m-HfO2 (001) slab in vacuum (P21/c, 6 cation layers), 2×1 cell, bare, doped with 2 Al for Hf and 1 O vacancy per 53 Å² cell, dopants in the second cation layer | one-shot HSE06 on r²SCAN+rVV10 orbitals and geometries (remark: not checked against measurements; the k-mesh can miss a band edge) | ionisation potential of the dopant-side surface: 7.56 eV | ionization potential on the side away from the dopants: 7.66 eV | surface electron affinity on the side of the slab closer to the dopants: 2.68 eV | E_vac − E_CBM at the far surface: 2.78 eV | computed band gap Eg (counting any surface states): 4.88 eV
reaction of AlH(CH3)2 with Si2H6 to form AlH(SiH3)(CH3) and SiH3CH3 in the gas phase | PW6B95-D3(BJ)//ωB97X-D3(BJ) (remark: not checked against measurements) | Δ‡H at 298 K (singlet PES, referenced to separated reactants): 112.5 kJ/mol
hafnium dioxide (space group Pca2_1, orthorhombic), ruthenium interstitial | HSE06 (remark: a lower state may be missing; a charge may not be stable; this method missed its lab check on levels) | free-to-bound emission linewidth at 300 K (hole capture in charge state +1): 0.82 eV
(100)-oriented 180° domain boundary in polar orthorhombic Hf0.5Zr0.5O2, space group Pca2_1, with the tetragonal pattern reversed and the polar layers in register, cations ordered in planes that alternate along c, at -3% biaxial strain across the polar axis | HSE06 on r²SCAN+rVV10 geometries (remark: not checked against measurements) | computed band gap Eg (of a single domain, on the supercell's k-mesh): 5.61 eV | computed band gap Eg (with the walls, on the supercell's k-mesh): 5.48 eV | valence band edge relative to the single-domain value: 0.06 eV | CBM relative to the single-domain CBM: -0.07 eV
fluorinated rutile SnO2 (110) facet with 9.3 × 10¹⁴ F atoms/cm², reaction Sn* + 4 F* + Si(CH3)3(OCH3)(g) → Sn vacancy + SnF3(OCH3)(g) + SiF(CH3)3(g) at a top Sn atom (originally bonded to 5 O and 1 F), surface unit cell of 1.29 nm² | rev-vdW-DF2//r²SCAN+rVV10 (remark: r2SCAN+rVV10 missed its lab check on which materials etch; its electronic state is in doubt; sensitive to the slab's thickness) | overall energy of reaction per atom etched: 4.37 eV
amorphous In-Ga-Zn oxide (In:Ga:Zn = 2:1:2), O atom (bonded to 1 In, 1 Ga and 2 Zn; to 1 In, 1 Ga and 1 Zn without the defect; 3.46 Å from the defect) at an O vacancy holding one H (charge +1; as H on metal; the missing O was bonded to 1 In and 2 Ga; nearest metals Ga at 2.1 Å, Ga at 2.4 Å, In at 2.7 Å, Zn at 3.2 Å and Zn at 3.2 Å) | r²SCAN (remark: not checked against measurements; a learned potential made the glass; without the cell's charged background, about 0.2 eV higher per unit of positive charge; with the core hole its sign may differ) | initial-state O 1s core-level binding energy shift relative to the O average in the defect-free film: 0.46 eV | ΔEB(O 1s, initial state) with respect to the same site in the defect-free cell: 0.96 eV
gas-phase reaction Sn(dmamp)2 → Sn(dmamp) + dmamp, dmamp: 1-dimethylamino-2-methyl-2-propoxo | a collision-limit estimate on PBE0-D3(BJ) (remark: not checked against measurements) | common logarithm of an upper bound on the high-pressure-limit rate constant in s⁻¹ at 200 °C: -17.9 | common logarithm of an upper bound on the high-pressure-limit rate constant in s⁻¹ at 300 °C: -11.0 | common logarithm of an upper bound on the high-pressure-limit rate constant in s⁻¹ at 400 °C: -6.1
polar orthorhombic (Pca21) Hf0.5Zr0.5O2 with Sb on 18.8% of the cation sites and compensating vacancies on 4.69% of the O sites, stress-free, one quasi-random Hf13Zr13Sb6O61 cell | HSE06 (remark: not checked against measurements) | average high-frequency dielectric constant ε∞: 4.77
cleavage of free W(C6H6)(CO)2⁺ into W(CO)2 and C6H6 with the charge remaining on W(CO)2 | ωB97M-V//ωB97X-D3(BJ) (remark: not checked against measurements; a ground state's spin is unsure) | energy change on dissociation at 0 K: 4.03 eV
gaseous ZnEt(vinyl), name: ethyl(vinyl)zinc | PBE0-D3(BJ)//ωB97X-D3(BJ) (remark: not checked against measurements) | vertical IE: 8.82 eV | adiabatic IP: 8.31 eV
amorphous InGaZnO4 (cooled at 3 K/ps), O vacancy (charge +1; the missing O was bonded to 1 In, 1 Ga and 2 Zn; nearest metals Ga at 1.8 Å, Zn at 2.1 Å, Zn at 2.5 Å, In at 2.6 Å and Ga at 3.5 Å) | r²SCAN (remark: not checked against measurements; a learned potential made the glass; it may ionize in a larger cell; this form is never the stable one in HSE06) | overall ESR hyperfine broadening from In, Ga and H nuclei (standard deviation σ): 57.5 mT | root-mean-square width of the entire electron spin resonance spectrum arising from indium, gallium and hydrogen hyperfine interactions (neglecting the nucleus that broadens it most): 19.3 mT | spin delocalization (participation ratio, fraction of the ~170-atom cell): 0.055
TiO2:La (rutile, 2 La_Ti + 1 V_O in 8 f.u.), minimum-energy arrangement among those tried, (001) film, biaxial in-plane strain = 0%, P1, ideal rutile coordinate system with a ≤ b | LDA (remark: the same calculation in r2SCAN+rVV10 missed its lab check; the rutile cell is partly reconstructed; r2SCAN+rVV10 missed a lab check of how strain shifts anatase's soft mode; undoped rutile TiO2 comes out much too soft) | soft-mode frequency along the a axis: 180 cm^-1 | b-axis soft-mode frequency: 227 cm^-1 | soft-mode wavenumber along c: 355 cm^-1 | fraction of the a-axis ionic permittivity due to the soft mode: 0.14 | fraction of the b-axis ionic permittivity due to the soft mode: 0.14 | proportion of the ionic dielectric response along c arising from the soft phonon: 0.13